Calculated properties

| formula | system | functional | remark | ΔE_vac relative to the adsorbate-free surface [eV] |
|---|---|---|---|---|
| amorphous InGaZnO4 with 6.9 OH per nm² | adsorbed product of the step O-Zr(C5H5)(NMe2)2* + H2O → O-Zr(C5H5)(NMe2)(OH)* + HNMe2 (earlier: ZrCp(NMe2)3 binds at O-H and loses NMe2 as HNMe2), coverage 0.86 per nm² | r2SCAN on r2SCAN+rVV10 geometries | one small patch, and a learned potential made the glass; the surface is metastable, as it has a lower form; the product may have lower forms | 0.13 |